Calculated properties

compound & symmetry & system & theory & electronic density of states near the Fermi level (within about 0.4 eV) [states/eV per atom] \\
\hline
Ca$_{6}$LaTe$_{8}$ & I4/mmm & neutral v$_\text{Te}$ center (5-fold site), 30-atom cell & PBEsol & 0.009 \\